LAK on r2SCAN geometries gives an O atom (bonded to 1 In, 2 Ga and 1 Zn; 3.89 Å from the defect) at interstitial H (charge +1; as a hydroxyl; nearest metals Ga at 2.4 Å, Zn at 2.5 Å, In at 2.9 Å, Zn at 2.9 Å and Zn at 3.0 Å) in reduced-density amorphous InGaZnO₄ (ρ = 5.24 g cm⁻³) (remark: such values missed their lab check; a learned potential made the glass; includes a lasting rearrangement of the glass; the sign means little, as η is near 1) a nuclear quadrupole coupling constant C_Q of ¹⁷O of -2.44 MHz.